With HSE06, we obtain for rhombohedral Mg3Ga2Se6 (R3, No. 146) a calculated bandgap of 2.33 eV.
Calculations on tetragonal LaY2Mg2 (I4/mmm, No. 139) with r²SCAN yield a largest local moment of 0.24 μ_B, a volume magnetization μ0M of 0.05 T, an abs(P(EF)) of 6 % and an energy by which FM order is favored over the best competing order of 9 meV per magnetic atom.
Calculations on tetragonal NaGaTe2 (I4/mcm, No. 140) with r²SCAN yield a D_calc of 4.96 g/cc, an E_hull (compound itself excluded from the hull) of 8 meV per atom and a cohesion energy of 2.83 eV atom⁻¹.
Calculations on a (111)-oriented cubic Th3In surface (Pm-3m, No. 221) with r²SCAN+rVV10 yield a work function φ of 3.62 eV.
Calculations on W7MoSe16 (P-6m2) with G0W0 with spin-orbit coupling yield a calculated bandgap of 1.33 eV.
Calculations on a (001)-oriented tetragonal Ba3Zr2O7 surface (I4/mmm, No. 139) with r²SCAN+rVV10 yield a surface energy σ of 0.73 J/m^2.
With DD-RSH-CAM, we obtain for trigonal Nd3Ga5SiO14 (P3, No. 143) (remark: 4f levels left out) a calculated smallest vertical gap relative to the band gap Eg, both from DD-RSH-CAM of 0.00 eV.
Calculations on monoclinic HfZr2C2 (C2/m, No. 12) with r²SCAN yield a calculated bandgap of 0.00 eV.
Calculations on trigonal ZrSeS (P3m1, No. 156) with a photodiode's simulation (drift-diffusion, with HSE06's gap and AMSET on r²SCAN's bands) yield a bandwidth-efficiency product of 0.00 GHz and a QE at 780 nm of 0.00 %.
With DD-RSH-CAM with spin-orbit coupling, we obtain for rhombohedral CuInAl4S8 (R3m, No. 160) a calculated bandgap of 2.52 eV.
With r²SCAN, we obtain for Er5Ge3C (P63/mcm) a formation enthalpy of -0.89 eV atom⁻¹.
Calculations on Zr2CuSb3 (P-4m2) with the Boltzmann equation for a metal (r²SCAN, scaled by Ziman's formula, with PBEsol's spin-orbit correction) yield a ρph(77 K) from Ziman's formula (r2SCAN, with any SOC correction) of 7.62 μΩ cm.
Calculations on trigonal AlGeTe3 (P-31m, No. 162) with AMSET without the carriers' screening of phonons (r²SCAN's bands fitted to HSE06's, with spin-orbit coupling) yield an AMSET electron drift mobility at T = 600 K of 50 cm² V⁻¹ s⁻¹, a maximum n-type power factor at 600 K (AMSET) of 40.3 μW/(cm K²), a Seebeck coefficient calculated with AMSET at 600 K and an electron concentration of 10¹⁹ cm⁻³ of -427 μV/K, a peak n-type ZT at 600 K with an assumed lattice thermal conductivity of 1.17, an AMSET electron mobility along the second-best axis at 600 K of 55 cm² V⁻¹ s⁻¹ and an intrinsic electron–polar-phonon scattering rate at 600 K of 62.1 per ps.
Calculations on CsSbS2 (P21/c) with r²SCAN, of the electrons alone, at long wavelengths yield a refractive index (RI) of 2.214 and a n_max − n_min of 0.402.
Calculations on orthorhombic Au2O(SeO3)2 (Pba2, No. 32) with r²SCAN+rVV10 yield a shear modulus G of 17 GPa and a Young's modulus (Y) of 46 GPa.
With r²SCAN, we obtain for orthorhombic Hf2NiN (Cmcm, No. 63) a volume per atom of 13.9 Å^3/atom.
With HSEsol, we obtain for orthorhombic AlTi2O5 (Cmcm, No. 63) a volume per atom of 10.7 Å^3/atom.
With r²SCAN, we obtain for orthorhombic Zr2Be2Tl (Cmmm, No. 65) a formation enthalpy of -0.27 eV atom⁻¹.
Calculations on the (10-10) surface of hexagonal Mn5Si3 (P63/mcm) with r²SCAN yield a surface energy σ of 2.07 J/m^2.
With r²SCAN, we obtain for a (201)-oriented tetragonal NiPdSn4 surface (P4/mmm, No. 123) (non-spin-polarized) a surface energy σ of 0.65 J/m^2.
Calculations on Ca2BiO2(AsO4) (Cmc21) (gap: own, wavelength: 589, thickness: 500) with r²SCAN with independent particles and r²SCAN's gap, at long wavelengths yield a long-wavelength refractive index (IPA) of 1.95 and a static birefringence Δn (IPA) of 0.092.
With r²SCAN, we obtain for rhombohedral SrRh12B6 (R-3m, No. 166) a lowest principal value of ρe-ph at room temperature from r2SCAN with any correction for spin-orbit interaction of 43.91 μΩ cm.
With r²SCAN, for the best-conducting or the mean polarisation, we obtain for HfTi5N5 (Cm) (wavelength: 496, thickness: 10) (remark: above a zero of ε1 at 0.53 eV that is too damped to count) a first plasmon energy Ep (best-conducting or mean polarisation) of 15.38 eV.
Calculations on Fe5Co4Ge (R-3m) with r²SCAN, from the optical spectrum yield a free-carrier plasma frequency ωp of 5.10 eV.
With AMSET without the carriers' screening of phonons (r²SCAN's bands fitted to HSE06's, with spin-orbit coupling), we obtain for spinel CuAl5S8 a hole mobility at 600 K (AMSET) of 4 cm² V⁻¹ s⁻¹, an AMSET-calculated p-type power factor maximized over carrier concentration at 600 K of 13.8 μW/(cm K²), a S (AMSET, p = 10¹⁹ cm⁻³, T = 600 K) of 565 μV/K, a maximum p-type thermoelectric figure of merit at 600 K (assumed κL) of 0.64, a hole drift mobility along the second-best axis at T = 600 K from AMSET of 4 cm² V⁻¹ s⁻¹ and a 1/τ_POP (holes, pure crystal, 600 K) of 234.5 per ps.
With a calculation of effective masses (r²SCAN on HSE06's structure, without spin-orbit coupling), we obtain for GaAlO3 (Pna21) an energy of the lowest opposite-spin conduction state above the conduction band minimum of 0.00 eV, a vertical energy gap from the conduction band edge to the next band up of 2.40 eV, a minimum splitting between the top two valence bands near the VBM of 0.00 eV, a hole effective mass in the lightest direction of 7.54 m₀, a hole effective mass in the heaviest direction of 23.5 m₀ and an energy separation between the VBM and the opposite-spin valence band edge of 0.00 eV.
With strained cells' stresses (r²SCAN), we obtain for rhombohedral ordered SrSe0.5S0.5 (R-3m, No. 166) an input longitudinal modulus for the AMSET calculation of 92 GPa.
With r²SCAN, we obtain for hexagonal HfReSi (P-62m, No. 189) a net spin moment of 0.00 Bohr magnetons per atom.
With the Bethe-Salpeter equation (on r²SCAN's bands), we obtain for PrBO3 (Pnma) a lowest singlet exciton binding energy from the Bethe–Salpeter equation of 0.780 eV, a ΔEST of 54.1 meV, an oscillator strength f of the lowest-energy bright exciton, maximized over light polarization of 1.4 per nm³, a first bright exciton's total oscillator strength of 0.462 per nm³, an energy spacing from the lowest singlet exciton (S1) to the first nondark one of 5 meV and a splitting between the lowest singlet and the lowest bright exciton of 5 meV.
With r²SCAN, we obtain for Mg2RhSi (P63/mmc) a volume per atom of 16.7 Å^3/atom.
Calculations on a (0001)-oriented rhombohedral La6ZrO12 surface (R-3, No. 148) with r²SCAN yield a surface energy σ of 0.69 J/m^2.
Calculations on orthorhombic Na3MoO4 (Pmn21, No. 31) with r²SCAN+U+rVV10 yield a D_calc of 3.39 g/cc and an E_hull (compound itself excluded from the hull) of 72 meV per atom.